Compound	Space group	Case	Functional	Remark	Defect formation energy [eV]
hexagonal Ca3 In1 Na3 P4	P6$_3$mc	neutral calcium vacancy (V$_{Ca}$), 44 atoms per supercell, pure elements as reference	GGA-PBEsol	-	4.0
La2Nb2O5S2	I4/mmm	neutral B interstitial, 33-atom cell, from the pure elements	HSE	doubtful: it includes the strain energy of another functional's geometry	0.5
rhombohedral Ba1 Cu2 Ni1	R3m	neutral copper vacancy (V$_{Cu}$) (site 2 of 2), 32 atoms per supercell, pure elements as reference	r²SCAN	-	0.9
trigonal Ge1 Y2	P31m	neutral yttrium vacancy (V$_{Y}$) (12-fold site), supercell size: 27 atoms, chemical potential limit: Y-rich	r²SCAN+SOC	doubtful: it includes the strain energy of another functional's geometry	1.5
rhombohedral Al2 Te6 Zn3	R3	neutral tellurium vacancy (V$_{Te}$) (site 3 of 4), 33 atoms per supercell, pure elements as reference	r²SCAN	-	2.9
HfZrTa2Te8	P-3m1	neutral Te interstitial, 36-atom cell, from the pure elements	MACE-MPA-0 (machine-learned potential)	doubtful: it includes the strain energy of another functional's geometry	1.1
orthorhombic Br3 Cl1 Ge1 Rb2	Immm	neutral chlorine vacancy (V$_{Cl}$), 35 atoms per supercell, pure elements as reference	r²SCAN	doubtful: it includes the strain energy of another functional's geometry	3.2
La3CuAl3Si2	P31m	neutral Al vacancy, 27-atom cell, from the pure elements	r²SCAN+D3(BJ)-ATM	-	1.3
ZrPd6Zn	P4/mmm	neutral O interstitial, 32-atom cell, from the pure elements	HSE	doubtful: it includes the strain energy of another functional's geometry	-0.3
monoclinic Ge7 S1 Se2 Te4	Cm	neutral germanium-on-selenium antisite defect (Ge$_{Se}$) (3-fold site), 42 atoms per supercell, pure elements as reference	r²SCAN+SOC	doubtful: it includes the strain energy of another functional's geometry	1.6
monoclinic C3 Ge1 Si1	Cm	neutral carbon vacancy (V$_{C}$) (next to 3 C), 50 atoms per supercell, pure elements as reference	HSE	doubtful: it includes the strain energy of another functional's geometry	2.3
cubic Ge1 In1 Ni1	F-43m	neutral nickel-on-germanium antisite defect (Ni$_{Ge}$), 24 atoms per supercell, pure elements as reference	MACE-MPA-0 (machine-learned potential)	-	0.7
In2Al2PAs3	P3m1	neutral P-on-In antisite (site 2 of 2), 32-atom cell, from the pure elements	AM05	doubtful: it includes the strain energy of another functional's geometry	1.7
monoclinic As3 Ga6 N1 P2	C2	neutral arsenic vacancy (V$_{As}$) (site 3 of 3), 36 atoms per supercell, pure elements as reference	DFT-LDA	doubtful: it includes the strain energy of another functional's geometry	2.9
Ag7Cu	I4/mmm	neutral Cu vacancy, 32-atom cell, Ag-rich	r²SCAN+rVV10	-	0.9
Ca3NbN3	Cmcm	neutral Ca vacancy (4-fold site), 28-atom cell, from the pure elements	r²SCAN	-	4.3
ZrNb3V8	P3m1	neutral Nb vacancy (next to 3 Nb, 12 V and 1 Zr), 36-atom cell, from the pure elements	HSE	doubtful: it includes the strain energy of another functional's geometry	5.6
Cs2PbCl2At2	I4/mmm	neutral Pb vacancy, 35-atom cell, from the pure elements	HSE	doubtful: it includes the strain energy of another functional's geometry	3.8
orthorhombic Mo4 Ta1 W3	Pmmm	neutral molybdenum vacancy (V$_{Mo}$) (next to 8 W), 32 atoms per supercell, pure elements as reference	HSE	doubtful: it includes the strain energy of another functional's geometry	4.3
orthorhombic strontium digermanide	-	neutral germanium vacancy (V$_{Ge}$) (site 1 of 3), supercell size: 24 atoms, chemical potential limit: Ge-rich	r²SCAN+D3(BJ)-ATM	doubtful: the cells may be in different spin or electronic states, so their differences needn't come from the stated change	1.5
tetragonal Au1 Cu3	I4/mmm	neutral copper vacancy (V$_{Cu}$) (site 1 of 2), supercell size: 32 atoms, chemical potential limit: Cu-rich	r²SCAN	-	0.8
tetragonal ordered Cd$_{0.5}$Zn$_{0.5}$Te	P-4m2	neutral cadmium-on-tellurium antisite defect (Cd$_{Te}$) (next to 4 Cd), 32 atoms per supercell, pure elements as reference	MACE-MPA-0 (machine-learned potential)	-	2.3
BaZnBiSb	C2/m	neutral Sb vacancy, 32-atom cell, from the pure elements	MACE-MPA-0 (machine-learned potential)	-	1.7
cubic Au1 Ge1 La1 Sr1	F-43m	neutral nitrogen interstitial (N$_{i}$), 32 atoms per supercell, pure elements as reference	HSE	doubtful: it includes the strain energy of another functional's geometry	-0.2
rhombohedral Ag2 Cr3 S8 Ta1	R-3m	neutral sulfur vacancy (V$_{S}$) (next to 1 Ag and 3 Cr), 28 atoms per supercell, pure elements as reference	HSE	doubtful: it includes the strain energy of another functional's geometry	2.5
Cl2 O4 Sr1	-	neutral oxygen vacancy (V$_{O}$) in a sheet, 28 atoms per supercell, pure elements as reference	MS0	-	0.3
orthorhombic Ba2 Cu5 Pt5	Pmmm	neutral platinum vacancy (V$_{Pt}$) (next to 4 Cu and 4 Pt), 24 atoms per supercell, pure elements as reference	r²SCAN	-	1.9
monoclinic Ag1 Au6 In3	P2$_1$/m	neutral silver-on-indium antisite defect (Ag$_{In}$) (next to 7 Au and 1 In), 40 atoms per supercell, pure elements as reference	r²SCAN	-	0.8
rhombohedral Fe2 La1 Si1	R3m	neutral silicon vacancy (V$_{Si}$), 32 atoms per supercell, pure elements as reference	r²SCAN	-	3.4
rhombohedral Al3 Cu4	R-3	neutral copper-on-aluminum antisite defect (Cu$_{Al}$), supercell size: 28 atoms, chemical potential limit: Al-rich	mBEEF	doubtful: it includes the strain energy of another functional's geometry	0.5
trigonal Pt3 S2 Se3 Te1	P3m1	neutral selenium vacancy (V$_{Se}$) (site 1 of 3), 36 atoms per supercell, pure elements as reference	r²SCAN+D3(BJ)	-	1.5
Al2S3	I41md	neutral Al-on-S antisite (2-fold site), 40-atom cell, S-rich	r²SCAN+D3(BJ)-ATM	-	7.9